DFT results

cubic ordered Ge0.125Sn0.875 in #215, +1.6% uniaxial strain along [110], other dimensions held by r²SCAN -> mean distance to the nearest neighbour 2.763 Å, shortest distance from Ge to its first shell of neighbours 2.713 Å, longest distance from Ge to its first shell of neighbours 2.725 Å
tetragonal PbGeTi2O6 in #107, -3% biaxial strain in the (001) plane, other dimensions held by PBE -> mean distance to the nearest neighbour 1.937 Å, shortest distance from Ti to its first shell of neighbours 1.729 Å, longest distance from Ti to its first shell of neighbours 1.729 Å